DFT results

Compound; Symmetry; Case; Theory; Result
MgSr2N2; I4/mmm, no. 139; -; HSE; calculated band-gap energy 0.31 eV
NbSiSb; P4/nmm, no. 129; (001) surface, slab: large; RPBE; "RPBE ΔE_ads(*H) 0.20 eV; ΔE_ads(CO) at the RPBE level -0.28 eV; E_ads(H) − E_ads(CO) (RPBE) 0.48 eV"
calcite-type scandium borate; R-3c, no. 167; (10-14) surface; GGA-PBEsol; VBM depth below vacuum 6.87 eV
Pt2Ta; Pnma, no. 62; (013) surface; r²SCAN; WF 5.09 eV
Zr3GeO8; Fmm2; -; r²SCAN; E_form -3.19 eV/atom
ScB3C3; P-62m, no. 189; -; r²SCAN; calculated band-gap energy 0.19 eV
TaW2C3; P63/mmc; -; r²SCAN; "shear modulus 216 GPa; modulus of elasticity 544 GPa"
InVO2F4; P-1; -; r2SCAN+rVV10; E_form -2.74 eV/atom
TaTi5C3; C2/m, no. 12; (010) surface; BEEF-vdW, on RPBE's structures; BEEF-vdW hydrogen adsorption energy E_ads -1.05 eV
Sr3TeS2; Immm, no. 71; -; HSE; "calculated smallest direct band-gap energy E_g,dir 3.00 eV; calculated band gap including spin-orbit coupling 2.52 eV"
Co2Ge3; C2/c; (11-1) surface, slab: large; learned potential, on a structure that it relaxed and DFT didn't; MLIP adsorption energy of F (MLIP-relaxed structure, no DFT relaxation) -0.51 eV
Ni2Fe3Mn3Zr4; P-6m2, no. 187; -; r²SCAN; E_form -0.21 eV/atom
CdCa11O12; P4/mmm, no. 123; -; HSE; calculated band-gap energy 3.84 eV
Cu3AgI4; I-42m, no. 121; -; r²SCAN; E_form -0.21 eV/atom
MgLa2GeO6; R-3, no. 148; neutral V_O defect; r2SCAN with the RPA's correction; RPA-corrected E_f(V_O) 5.84 eV
HgCu2GeSeS3; Cm, no. 8; -; r²SCAN; calculated band-gap energy 0.23 eV
magnesium hydroxybromide; P3m1, no. 156; -; r²SCAN; E_form -1.77 eV/atom
Ga7As3O18; P-1; -; r²SCAN; volume 10.1 Å3/atom
V7Sc3C8; I4/m, no. 87; -; GGA-PBEsol; E_form -0.61 eV/atom
RbSbO3; Pn-3, no. 201; spin polarisation off; r2SCAN+rVV10; E_form -1.81 eV/atom
Hf4RbN5; R-3m, no. 166; -; r²SCAN; magnetic moment 0.00 Bohr magnetons per atom
GaOsMo5Si; P4mm, no. 99; -; GGA-PBEsol; magnetic moment 0.00 Bohr magnetons per atom
NaLaTi2O6; Pmn21; -; a fit to the RPA's screening (on r2SCAN's bands); screening parameter 1.41 Å⁻¹
Ga2CdSiP4; Pmn2_1, no. 31; (010) surface; r2SCAN+rVV10; surface energy γ 0.87 J m-2
TaTi2C2N; P-3m1, no. 164; -; r²SCAN; magnetic moment 0.00 Bohr magnetons per atom
InCd5Mg12Se6S12; Cm, no. 8; -; HSEsol; E_form -1.24 eV/atom
Mn3Pb2O8; R-3m, no. 166; orbitals: Mn O Pb; r2SCAN+U+rVV10; calculated electronic band gap of an unsupported layer 2.03 eV
Hf7Ca2O16; R-3, no. 148; -; r²SCAN; magnetic moment 0.00 Bohr magnetons per atom
GaIn3N4; Pmn2_1, no. 31; -; DD-RSH-CAM with spin-orbit coupling; calculated band-gap energy 1.12 eV
WNb11B12O; Pm, no. 6; spin polarisation off; r²SCAN; E_form -0.78 eV/atom
chromium phosphate; Imma, no. 74; -; HSE; calculated band-gap energy 4.47 eV
ZnMg4O5; I4/m, no. 87; -; r2SCAN+rVV10; "shear modulus 123 GPa; modulus of elasticity 299 GPa"